r2SCAN+rVV10 run on Ta_2 cluster on hydroxylated α-Al2O3(0001) with 15.3 bridging OH groups per nm², lowest-energy flat-lying configuration finished: minimum Ta-Ta interatomic distance in the cluster = 2.25 angstrom, shortest bond length to surface O = 2.14 angstrom, overall charge state of the cluster from Bader charge analysis = 0.19 e, Σm_Hirshfeld over the cluster atoms (spin only) = 1.7 Bohr magnetons, E_adh, frozen free-cluster reference (positive = bound) = 2.37 eV
GGA-PBEsol run on H at an interstitial site in the Σ9(114)[1-10] symmetric tilt grain boundary of bcc Mo, GB coverage: 1 H/(0.21 nm²), loading: tension along the GB normal, T: 0 K, lateral lattice: fixed, bicrystal: 36 sites, min. width: 4.5 Å, GB spacing: 14 Å (remark: not checked against measurements; usually a few % past an instability) finished: ideal tensile strength (ITS, max. normal stress) = 30.2 GPa
ωB97M-V//PBE0-D3(BJ) run on the gas-phase reaction PBr3 + H2O → PBr2(OH) + HBr (remark: not checked against measurements; the barrier from the reactants' complex may be much higher) finished: one-step enthalpic barrier at 298 K, measured from the isolated reactants = 174.9 kJ mol⁻¹, ΔG^‡ at 298 K, 1 bar for one step, referenced to isolated reactants = 217 kJ mol⁻¹, ΔG^‡ at 500 K, 1 bar for one step, referenced to isolated reactants = 247 kJ mol⁻¹, ΔG^‡ at 700 K, 1 bar for one step, referenced to isolated reactants = 276 kJ mol⁻¹
scalar-relativistic MP2 run on isolated neutral Nb–W diatomic system, lowest-energy state found, zero impact parameter, as a function of c.m. collision energy (remark: not checked against measurements; lacks spin-orbit coupling, which matters here) finished: closest-approach distance at 100 eV = 1.140 angstrom
ωB97M-V//r2SCAN+rVV10 run on NMe3 adsorbed on amorphous SiO2 with 4.1 OH per nm², coverage 0.69 per nm², reacted: C3H10N (with H from the surface, unbound) (remark: the same calculation in r2SCAN+rVV10 missed its lab check; one small patch, and a learned potential made the glass; the surface is metastable, as it has a lower form; other products may be lower) finished: reactive chemisorption energy, gas-phase reference (negative = exothermic) = -1.17 eV
B2GP-PLYP-D3(BJ)//ωB97X-D3(BJ) run on gas-phase dissociative electron attachment e⁻ + TiCp(OMe) → Ti(OMe) + Cp⁻ (remark: not checked against measurements; a ground state's spin is unsure) finished: reaction threshold energy from thermochemistry at 0 K = 2.90 eV
HSE06-D3(BJ)//r2SCAN+rVV10 run on amorphous Si3N4, surface groups: 4.3 NH2/nm² + 4.3 NH/nm², reaction [C4H8O]* + Ru(chd)(CO)3 → [C4H8O]Ru(chd)(CO)2* + CO (Ru(chd)(CO)3 = tricarbonyl(1,3-cyclohexadiene)ruthenium) at a full inhibitor layer of butanal (bound by butanal → C4H8O*; 0.9 per nm²), slab cell with a surface area of 1.16 nm² (remark: not checked against measurements; a structure isn't fully relaxed; from a constrained structure, not a true saddle; its edge-sharing tetrahedra may be unusually reactive; one patch of a glass that a learned potential made; the slab has a lower form) finished: transition-state level, with the zero of energy at the separated reactants = 3.49 eV, energy barrier with respect to the adsorbed state = 4.39 eV
transition-state theory on r2SCAN+rVV10 run on clean Ge(001)-(2×1), reaction C2H2(g) → C2H2* (addition to dangling bonds; one C atom bonds to each site) at neighbouring atoms of two dimers in one row (bare Ge and bare Ge), lateral cell area of 2.56 nm² (remark: this method missed its lab check on barriers) finished: log10(rate/s⁻¹) per free site from the gas at 1 Torr, 300 °C = -0.4, log10(rate/s⁻¹) per free site from the gas at 1 Torr, 400 °C = 0.0, log10(rate/s⁻¹) per free site from the gas at 1 Torr, 500 °C = 0.3, log10 k (s⁻¹) for barrier crossing from the adsorbed state, 300 °C = 4.6, log10 k (s⁻¹) for barrier crossing from the adsorbed state, 400 °C = 5.5, log10 k (s⁻¹) for barrier crossing from the adsorbed state, 500 °C = 6.3
r2SCAN + a Boltzmann size-effect model run on epsilon-Cu3Sn (space group Pmmn), (111) top surface, current along [10-1], single crystal with fully diffuse surfaces, with the a axis shorter than b (remark: not checked against measurements; its bulk resistivity comes from a calculation that missed its lab check) finished: square-wire resistivity at 295 K and 5 nm linewidth = 28.3 μΩ cm, square-wire resistivity at 295 K and 10 nm linewidth = 17.0 μΩ cm, square-wire resistivity at 295 K and 20 nm linewidth = 11.4 μΩ cm
BEEF-vdW on rescaled rev-vdW-DF2 geometries run on Al(111) with one Al atom 4.7 Å below the surface replaced by S (remark: the same calculation in rev-vdW-DF2 missed its lab check on pure metals) finished: energy to replace one aluminum atom with sulfur, using gaseous H2S minus H2 as the source and solid aluminum as the sink = 0.60 eV
HSE run on Si dangling bond (backed by three C) with added NH2 near the interface of SiO2 on the polar faces of 4H-SiC, depth 0.8 Å in the 4H-SiC, SiO2 on Si-face (0001), interface 1 (remark: one site in one model; shallow levels aren't counted; a lower structure may be missing; the passivant also bonds to other atoms) finished: stable charge state across the 4H-SiC band gap = 0.00 e
transition-state theory on r2SCAN-D4//PBE0-D3(BJ) run on gas-phase reaction La(NMe2)3 + NH3 → La(NH2)(NMe2)2 + HNMe2 (remark: not checked against measurements; the saddle lies below the separated products; the reactants first form a complex; the barrier from the reactants' complex may be much higher) finished: decadic logarithm of the rate per molecule (s⁻¹) at T = 300 °C with 100 Pa of the co-reactant = 6.3, decadic logarithm of the rate per molecule (s⁻¹) at T = 400 °C with 100 Pa of the co-reactant = 5.8